Calculated properties

[r2SCAN shifted to the HSE06 gap] NaAu₂F₇ (C2/c): RI (long-wavelength limit) = 1.64, electronic contribution to the dielectric constant = 2.69, RI at 589 nm = 1.67, birefringence Δn at long wavelengths = 0.221, birefringence at 589 nm = 0.244, Abbe number (ν_d) = 33
[r2SCAN+rVV10 shifted to the HSE06 gap] SrCaPo2 (R-3m): RI (long-wavelength limit) = 2.60, electronic contribution to the dielectric constant = 6.78, RI at 589 nm = 2.93, birefringence Δn at long wavelengths = 0.004, birefringence at 589 nm = 0.009, absorption threshold for vertical transitions at α = 1 μm⁻¹ = 2.47 eV
[r2SCAN+rVV10 shifted to the HSE06 gap] CrSbSe3 (Pnma): RI (long-wavelength limit) = 3.55, electronic contribution to the dielectric constant = 12.6, RI at 589 nm = 4.57, birefringence Δn at long wavelengths = 0.173, birefringence at 589 nm = 0.232, absorption threshold for vertical transitions at α = 1 μm⁻¹ = 1.64 eV
[r2SCAN+rVV10 shifted to the HSE06 gap] VAtO₅ (Cc): RI (long-wavelength limit) = 2.49, electronic contribution to the dielectric constant = 6.20, RI at 589 nm = 2.70, birefringence Δn at long wavelengths = 0.220, birefringence at 589 nm = 0.396, absorption threshold for vertical transitions at α = 1 μm⁻¹ = 2.72 eV
[r2SCAN+rVV10 shifted to the HSE06 gap] C₁₀H₁₆O₂ (P2₁): RI (long-wavelength limit) = 1.64, electronic contribution to the dielectric constant = 2.69, RI at 589 nm = 1.66, birefringence Δn at long wavelengths = 0.086, birefringence at 589 nm = 0.097, Abbe number (ν_d) = 51
[r2SCAN+rVV10 shifted to the HSE06 gap] InICl₂ (P-1): RI (long-wavelength limit) = 1.99, electronic contribution to the dielectric constant = 3.96, RI at 589 nm = 2.06, birefringence Δn at long wavelengths = 0.156, birefringence at 589 nm = 0.203, Abbe number (ν_d) = 17
[r2SCAN shifted to the HSE06 gap] Na₂Li₂SeS (P4mm): RI (long-wavelength limit) = 2.00, electronic contribution to the dielectric constant = 3.98, RI at 589 nm = 2.07, birefringence Δn at long wavelengths = 0.017, birefringence at 589 nm = 0.019, Abbe number (ν_d) = 18
[r2SCAN shifted to the HSE06 gap] TeO3 (Pnma): RI (long-wavelength limit) = 2.06, electronic contribution to the dielectric constant = 4.22, RI at 589 nm = 2.13, birefringence Δn at long wavelengths = 0.016, birefringence at 589 nm = 0.025, Abbe number (ν_d) = 18
[r2SCAN shifted to the HSE06 gap] RbYTe₂O₈ (C2/c): RI (long-wavelength limit) = 1.91, electronic contribution to the dielectric constant = 3.63, RI at 589 nm = 1.94, birefringence Δn at long wavelengths = 0.030, birefringence at 589 nm = 0.038, Abbe number (ν_d) = 35
[r2SCAN shifted to the HSE06 gap] Fr₃CoH₆ (Fm-3m): RI (long-wavelength limit) = 1.88, electronic contribution to the dielectric constant = 3.52, RI at 589 nm = 1.92, Abbe number (ν_d) = 29, absorption threshold for vertical transitions at α = 1 μm⁻¹ = 4.33 eV, calculated onset–gap separation (E_onset − E_gap) = 0.43 eV
[r2SCAN shifted to the HSE06 gap] Rb2CeNpN4 (P2/m): RI (long-wavelength limit) = 2.52, electronic contribution to the dielectric constant = 6.37, RI at 589 nm = 2.76, birefringence Δn at long wavelengths = 0.557, birefringence at 589 nm = 0.719, absorption threshold for vertical transitions at α = 1 μm⁻¹ = 2.45 eV
[r2SCAN+rVV10 shifted to the HSE06 gap] U2SnS6 (C2/m): RI (long-wavelength limit) = 2.82, electronic contribution to the dielectric constant = 7.97, RI at 589 nm = 2.89, birefringence Δn at long wavelengths = 0.217, birefringence at 589 nm = 0.123, absorption threshold for vertical transitions at α = 1 μm⁻¹ = 1.67 eV
[r2SCAN shifted to the HSE06 gap] CmIO₅ (C2/c): RI (long-wavelength limit) = 2.02, electronic contribution to the dielectric constant = 4.10, RI at 589 nm = 2.10, birefringence Δn at long wavelengths = 0.114, birefringence at 589 nm = 0.158, Abbe number (ν_d) = 15
[r2SCAN+U shifted to the HSE06 gap] Mg₁₄FeVO₁₆ (P4/mmm): RI (long-wavelength limit) = 1.75, electronic contribution to the dielectric constant = 3.06, RI at 589 nm = 1.77, birefringence Δn at long wavelengths = 0.017, birefringence at 589 nm = 0.021, Abbe number (ν_d) = 54
[r2SCAN+rVV10 shifted to the HSE06 gap] Tl₃La₂HoTe₆ (C2/m): RI (long-wavelength limit) = 2.93, electronic contribution to the dielectric constant = 8.56, RI at 589 nm = 3.37, birefringence Δn at long wavelengths = 0.024, birefringence at 589 nm = 0.010, absorption threshold for vertical transitions at α = 1 μm⁻¹ = 2.37 eV
[r2SCAN shifted to the HSE06 gap with spin–orbit coupling] PbMg2Cl6 (P-31m): RI (long-wavelength limit) = 1.87, electronic contribution to the dielectric constant = 3.50, RI at 589 nm = 1.92, birefringence Δn at long wavelengths = 0.006, birefringence at 589 nm = 0.008, Abbe number (ν_d) = 23